Calculated properties

The (110) facet of rock-salt zinc(II) oxide in Fm-3m, No. 225 (6.0 Å film) was studied in GGA-PBE (remark: doubtful: it includes the strain energy of another functional's geometry), where its E_surf equals 1.3 J m⁻². Within GGA-PBE, the (110) facet of magnesia in Fm-3m, No. 225 (13.4 Å film) (remark: doubtful: it includes the strain energy of another functional's geometry) is found to have an E_surf of 2.2 J m⁻². Measurements on MgO (Fm-3m) find a mean surface energy of 1 J/m² (298 K, in vacuum or inert gas). The (110) facet of D03 triiron aluminide (8.1 Å film) was studied in LDA (remark: doubtful: it includes the strain energy of another functional's geometry), where its E_surf equals 2.7 J m⁻². The (001) surface of fcc Ir in Fm-3m (7.7 Å film) was studied in MACE-MPA-0 (machine-learned potential), where its E_surf equals 2.8 J m⁻². Within PET-OMAD-S (machine-learned potential), the (100) surface of TaReSi4 in C2/m (7.9 Å film) is found to have an E_surf of 1.9 J m⁻². The (001) facet of tetragonal zinc diphosphide (18.4 Å film) was studied in GGA-PBEsol, where its E_surf equals 0.6 J m⁻². Within SevenNet-l3i5+D3(BJ) (machine-learned potential), the (100) facet of GeSiO4 in Pmn21, No. 31 (8.3 Å film) is found to have an E_surf of 2.3 J m⁻². Within r²SCAN, the (001) surface of rock-salt SnSe in Fm-3m (6.0 Å film) is found to have an E_surf of 0.1 J m⁻². The (10-10) facet of wurtzite cadmium(II) telluride (4.0 Å film) was studied in GGA-PBEsol, where its E_surf equals 0.2 J m⁻². The (100) facet of InGaTe5 in I-4, No. 82 (7.9 Å film) was studied in LDA (remark: doubtful: it includes the strain energy of another functional's geometry), where its E_surf equals 0.3 J m⁻². Within PBEsol+D3, the (010) facet of MgCd3S4 in P21/m, No. 11 (7.6 Å film) (remark: doubtful: it includes the strain energy of another functional's geometry) is found to have an E_surf of 1.1 J m⁻². Within PET-OMat-S (machine-learned potential), the (001) facet of FeB-type titanium monoboride (4.5 Å film) is found to have an E_surf of 2.8 J m⁻². The (001) facet of scandium orthoaluminate perovskite in Pnma, No. 62 (5.0 Å film) was studied in MACE-MPA-0 (machine-learned potential), where its E_surf equals 1.5 J m⁻². Within SevenNet-0 (machine-learned potential), the (100) surface of ReGe2 in C2/m (4.0 Å film) (remark: doubtful) is found to have an E_surf of 1.1 J m⁻². Within PBE+D3, the (010) facet of Zn3S2Se in Cc, No. 9 (5.7 Å film) (remark: doubtful: it includes the strain energy of another functional's geometry) is found to have an E_surf of 0.8 J m⁻². Within PET-MAD-S 1.6 (machine-learned potential), the (110) facet of ScInN2 in P4/mmm, No. 123 (6.8 Å film) is found to have an E_surf of 1.1 J m⁻². Within SevenNet-l3i5 (machine-learned potential), the (010) facet of Hf2TiCN2 in Imm2, No. 44 (9.0 Å film) is found to have an E_surf of 1.5 J m⁻². Within GGA-PBEsol, the (110) facet of MgHgS2 in P4/mmm, No. 123 (13.6 Å film) (remark: doubtful: it includes the strain energy of another functional's geometry) is found to have an E_surf of 0.4 J m⁻². Within r²SCAN, the (11-20) facet of Nb3VN4 in P-6m2, No. 187 (7.3 Å film) (remark: doubtful: it includes the strain energy of another functional's geometry) is found to have an E_surf of 2.7 J m⁻². Within PET-MAD-S 1.6 (machine-learned potential), the (001) surface of Hf2ZrC3 in Immm (14.9 Å film) is found to have an E_surf of 3.8 J m⁻². The (100) surface of ε-Ti2N in P42/mnm (9.9 Å film) was studied in GGA-PBEsol (remark: doubtful: it includes the strain energy of another functional's geometry), where its E_surf equals 3.3 J m⁻². The (110) facet of RuTi in Pm-3m, No. 221 (8.6 Å film) was studied in SevenNet-0 (machine-learned potential), where its E_surf equals 1.6 J m⁻². The (110) facet of CsCl-type LaHg in Pm-3m, No. 221 (8.3 Å film) was studied in GGA-PBEsol, where its E_surf equals 1.1 J m⁻². The (11-20) facet of Ga2NP in P3m1, No. 156 (3.5 Å film) was studied in PW91 (remark: doubtful: it includes the strain energy of another functional's geometry), where its E_surf equals 0.4 J m⁻².